bare Ru(0001) surface, surface Ru atom (bonded to 9 Ru, and to Cl and Ta of the adsorbate; 0.1 Å above the adsorbate-free surface's top heavy atom; one of 2 alike) beside intact adsorbed TaCl5, surface concentration Γ = 0.99 nm⁻²; RPBE ΔSCF on r2SCAN+rVV10 geometries (remark: its lab check passed, but had no case like this); Fermi-referenced Ru 3d5/2 XPS binding energy calibrated to a single measured peak 279.77 eV; Ru 3d5/2 relative binding energy (substrate line set to zero) -0.23 eV